Q: What does r²SCAN give for an O atom (bonded to 3 Ga; 3.79 Å from the defect) at interstitial H (charge -1; as a hydroxyl; nearest metals Zn at 2.3 Å, Ga at 2.3 Å, Ga at 2.4 Å, Ga at 2.7 Å and Ga at 3.0 Å) in non-crystalline Ga-Zn oxide of metal composition Ga:Zn = 5:1 (remark: not checked against measurements; a learned potential made the glass; metals trap two of the electrons; includes a lasting rearrangement of the glass; without the cell's charged background, about 0.2 eV higher per unit of positive charge; with the core hole its sign may differ)?
A: The initial-state contribution to the O 1s binding energy shift from the average over O atoms in the defect-free film is -0.39 eV and the O 1s binding energy shift without final-state effects, relative to the same atom in the absence of the defect is -0.36 eV.

Q: What does r²SCAN give for an O atom (bonded to 1 In and 2 Ga; 2.66 Å from the defect) at an O vacancy (charge 0; the missing O was bonded to 3 Ga; nearest metals Ga at 1.5 Å, In at 2.2 Å, Ga at 2.8 Å, Ga at 2.9 Å and Ga at 3.4 Å) in non-crystalline In-Ga oxide of metal composition In:Ga = 1:2 (remark: not checked against measurements; a learned potential made the glass; with the core hole its sign may differ)?
A: The initial-state contribution to the O 1s binding energy shift from the average over O atoms in the defect-free film is 0.25 eV and the O 1s binding energy shift without final-state effects, relative to the same atom in the absence of the defect is -0.10 eV.

Q: What does r²SCAN give for an O atom (bonded to 1 In and 2 Ga; 3.26 Å from the defect) at an O vacancy (charge 0; the missing O was bonded to 2 In and 1 Ga; nearest metals Ga at 1.6 Å, In at 2.0 Å, In at 2.6 Å, In at 3.1 Å and In at 3.4 Å) in non-crystalline In-Ga oxide of metal composition In:Ga = 2:1 (remark: not checked against measurements; a learned potential made the glass; with the core hole its sign may differ)?
A: The initial-state contribution to the O 1s binding energy shift from the average over O atoms in the defect-free film is 0.09 eV and the O 1s binding energy shift without final-state effects, relative to the same atom in the absence of the defect is -0.18 eV.

Task: estimate the r²SCAN result for an O atom (bonded to 1 In, 2 Ga and 1 Zn; 2.82 Å from the defect) at interstitial H (charge -1; as a hydroxyl; nearest metals Ga at 2.3 Å, Zn at 2.5 Å, Zn at 3.0 Å, In at 3.2 Å and Zn at 3.4 Å) in amorphous multicomponent oxide with In, Ga and Zn cations in a mole ratio of 1:3:2 (remark: not checked against measurements; a learned potential made the glass; metals trap two of the electrons, and in HSE06 such forms are almost never as stable as charge +1; without the cell's charged background, about 0.2 eV higher per unit of positive charge; with the core hole its sign may differ).
Answer: initial-state contribution to the O 1s binding energy shift from the average over O atoms in the defect-free film -0.22 eV and O 1s binding energy shift without final-state effects, relative to the same atom in the absence of the defect -0.51 eV

Task: estimate the r²SCAN result for an O atom (neighbours Ga at 1.89 Å (which has 4 O), Zn at 2.00 Å (4 O), In at 2.15 Å (5 O), Zn at 2.16 Å (3 O); 2.4 Å from the defect) at an O vacancy (charge 0; the missing O was bonded to 1 Ga and 3 Zn; nearest metals Zn at 1.5 Å, Ga at 2.2 Å, Zn at 2.4 Å, Zn at 2.6 Å and Ga at 3.1 Å) in amorphous multicomponent oxide with In, Ga and Zn cations in a mole ratio of 1:3:6 (remark: not checked against measurements; a learned potential made the glass; it may ionize in a larger cell; with the core hole its sign may differ).
Answer: initial-state contribution to the O 1s binding energy shift from the average over O atoms in the defect-free film 0.52 eV and O 1s binding energy shift without final-state effects, relative to the same atom in the absence of the defect 0.36 eV

Q: What does r²SCAN give for an O atom (bonded to 2 Ga and 1 Zn; 3.91 Å from the defect) at interstitial H (charge -1; as H on metal; nearest metals Ga at 1.6 Å, Ga at 2.3 Å, Ga at 2.5 Å, Ga at 2.7 Å and Ga at 3.0 Å) in amorphous multicomponent oxide with In, Ga and Zn cations in a mole ratio of 2:3:1 (remark: not checked against measurements; a learned potential made the glass; usually not the lowest form at this charge; without the cell's charged background, about 0.2 eV higher per unit of positive charge; with the core hole its sign may differ)?
A: The initial-state contribution to the O 1s binding energy shift from the average over O atoms in the defect-free film is 0.44 eV and the O 1s binding energy shift without final-state effects, relative to the same atom in the absence of the defect is -0.06 eV.

Q: What does r²SCAN give for an O atom (bonded to 2 In and 1 Ga; to 3 In and 1 Ga without the defect; 3.50 Å from the defect) at interstitial H (charge +1; as a hydroxyl; nearest metals Ga at 2.5 Å, In at 2.5 Å, Ga at 2.7 Å, In at 2.7 Å and Ga at 3.0 Å) in non-crystalline In-Ga oxide of metal composition In:Ga = 3:1 (remark: not checked against measurements; a learned potential made the glass; includes a lasting rearrangement of the glass; without the cell's charged background, about 0.2 eV higher per unit of positive charge; with the core hole its sign may differ)?
A: The initial-state contribution to the O 1s binding energy shift from the average over O atoms in the defect-free film is -0.67 eV and the O 1s binding energy shift without final-state effects, relative to the same atom in the absence of the defect is -0.66 eV.

Task: estimate the r²SCAN result for an O atom (bonded to 3 In and 1 Ga; 2.48 Å from the defect) at interstitial H (charge -1; as H on metal; nearest metals Ga at 1.5 Å, In at 2.0 Å, In at 2.8 Å, Ga at 3.1 Å and In at 3.5 Å) in non-crystalline In-Ga oxide of metal composition In:Ga = 1:1 (remark: not checked against measurements; a learned potential made the glass; usually not the lowest form at this charge; without the cell's charged background, about 0.2 eV higher per unit of positive charge; with the core hole its sign may differ).
Answer: initial-state contribution to the O 1s binding energy shift from the average over O atoms in the defect-free film 0.17 eV and O 1s binding energy shift without final-state effects, relative to the same atom in the absence of the defect -0.24 eV

Task: estimate the r²SCAN result for an O atom (bonded to 4 Zn; 3.47 Å from the defect) at an O vacancy (charge +2; the missing O was bonded to 1 In and 3 Zn; nearest metals Zn at 1.7 Å, Zn at 1.9 Å, Zn at 2.5 Å, In at 2.7 Å and Zn at 3.3 Å) in non-crystalline In-Zn oxide of metal composition In:Zn = 1:5 (remark: not checked against measurements; a learned potential made the glass; includes a lasting rearrangement of the glass; without the cell's charged background, about 0.2 eV higher per unit of positive charge; with the core hole its sign may differ).
Answer: initial-state contribution to the O 1s binding energy shift from the average over O atoms in the defect-free film 0.46 eV and O 1s binding energy shift without final-state effects, relative to the same atom in the absence of the defect 0.29 eV

Q: What does r²SCAN give for an O atom (bonded to 2 Ga and 2 Zn; 2.76 Å from the defect) at an O vacancy (charge +2; the missing O was bonded to 2 Ga and 1 Zn; nearest metals Ga at 1.7 Å, Ga at 2.0 Å, Zn at 2.3 Å, Ga at 2.6 Å and Ga at 2.7 Å) in non-crystalline Ga-Zn oxide of metal composition Ga:Zn = 1:1 (remark: not checked against measurements; a learned potential made the glass; without the cell's charged background, about 0.2 eV higher per unit of positive charge; with the core hole its sign may differ)?
A: The initial-state contribution to the O 1s binding energy shift from the average over O atoms in the defect-free film is 1.28 eV and the O 1s binding energy shift without final-state effects, relative to the same atom in the absence of the defect is 0.22 eV.

Q: What does r²SCAN give for an O atom (of a hydroxyl; neighbours Zn at 2.05 Å (which has 4 O), Zn at 2.08 Å (4 O), In at 2.48 Å (5 O); H at 0.968 Å; 0.97 Å from the defect) at an O vacancy holding two H (charge +2; as one H on metal and a hydroxyl; the missing O was bonded to 1 In, 1 Ga and 2 Zn; nearest metals Ga at 1.9 Å, Zn at 2.0 Å, In at 2.6 Å, Ga at 3.3 Å and Zn at 3.5 Å) in amorphous multicomponent oxide with In, Ga and Zn cations in a mole ratio of 1:1:4 (remark: not checked against measurements; a learned potential made the glass; the structure isn't a minimum in HSE06; without the cell's charged background, about 0.2 eV higher per unit of positive charge; with the core hole its sign may differ)?
A: The initial-state contribution to the O 1s binding energy shift from the average over O atoms in the defect-free film is 1.23 eV and the O 1s binding energy shift without final-state effects, relative to the same atom in the absence of the defect is 1.35 eV.

Task: estimate the r²SCAN result for an O atom (bonded to 3 In and 1 Zn; 2.79 Å from the defect) at an O vacancy with one H 2.9 Å away (charge -1; as H on metal; the missing O was bonded to 2 In, 1 Ga and 1 Zn; the metals nearest to the vacant site are In at 1.4 Å, Ga at 1.7 Å, In at 2.5 Å, Zn at 2.5 Å and In at 3.6 Å) in amorphous multicomponent oxide with In, Ga and Zn cations in a mole ratio of 3:1:1 (remark: not checked against measurements; a learned potential made the glass; metals trap two of the electrons, and in HSE06 such forms are almost never as stable as charge +1; without the cell's charged background, about 0.2 eV higher per unit of positive charge; with the core hole its sign may differ).
Answer: initial-state contribution to the O 1s binding energy shift from the average over O atoms in the defect-free film -0.06 eV and O 1s binding energy shift without final-state effects, relative to the same atom in the absence of the defect -0.20 eV

Q: What does r²SCAN give for an O atom (bonded to 2 In and 1 Ga; 2.66 Å from the defect) at an O vacancy (charge +2; the missing O was bonded to 2 In, 1 Ga and 1 Zn; nearest metals Ga at 2.1 Å, In at 2.3 Å, Zn at 2.6 Å, In at 3.1 Å and Zn at 3.3 Å) in amorphous multicomponent oxide with In, Ga and Zn cations in a mole ratio of 1:2:1 (remark: not checked against measurements; a learned potential made the glass; without the cell's charged background, about 0.2 eV higher per unit of positive charge; with the core hole its sign may differ)?
A: The initial-state contribution to the O 1s binding energy shift from the average over O atoms in the defect-free film is 0.14 eV and the O 1s binding energy shift without final-state effects, relative to the same atom in the absence of the defect is 0.27 eV.

Task: estimate the r²SCAN result for an O atom (bonded to 1 In and 3 Zn; 3.85 Å from the defect) at an O vacancy with one H 3.4 Å away (charge -1; as H on metal; the missing O was bonded to 3 In and 1 Ga; the metals nearest to the vacant site are Ga at 1.5 Å, Zn at 1.9 Å, Ga at 2.2 Å, Zn at 3.2 Å and Ga at 3.3 Å) in InGaZnO4 in the amorphous phase (remark: not checked against measurements; a learned potential made the glass; metals trap two of the electrons, and in HSE06 such forms are almost never as stable as charge +1; without the cell's charged background, about 0.2 eV higher per unit of positive charge; with the core hole its sign may differ).
Answer: initial-state contribution to the O 1s binding energy shift from the average over O atoms in the defect-free film 0.12 eV and O 1s binding energy shift without final-state effects, relative to the same atom in the absence of the defect 0.10 eV

Q: What does r²SCAN give for an O atom (bonded to 2 In and 2 Zn; 3.13 Å from the defect) at an O vacancy holding one H (charge +1; as H on metal; the missing O was bonded to 4 Zn; nearest metals Zn at 1.9 Å, Zn at 1.9 Å, Zn at 2.4 Å, Zn at 3.1 Å and Zn at 3.2 Å) in non-crystalline In-Zn oxide of metal composition In:Zn = 1:2 (remark: not checked against measurements; a learned potential made the glass; without the cell's charged background, about 0.2 eV higher per unit of positive charge; with the core hole its sign may differ)?
A: The initial-state contribution to the O 1s binding energy shift from the average over O atoms in the defect-free film is 0.29 eV and the O 1s binding energy shift without final-state effects, relative to the same atom in the absence of the defect is -0.02 eV.

Q: What does r²SCAN give for an O atom (bonded to 3 In and 1 Ga; 3.17 Å from the defect) at an O vacancy (charge 0; the missing O was bonded to 2 In and 1 Ga; nearest metals Ga at 1.6 Å, In at 1.8 Å, In at 2.5 Å, In at 3.3 Å and In at 3.5 Å) in amorphous multicomponent oxide with In, Ga and Zn cations in a mole ratio of 4:1:1 (remark: not checked against measurements; a learned potential made the glass; with the core hole its sign may differ)?
A: The initial-state contribution to the O 1s binding energy shift from the average over O atoms in the defect-free film is 0.51 eV and the O 1s binding energy shift without final-state effects, relative to the same atom in the absence of the defect is 0.26 eV.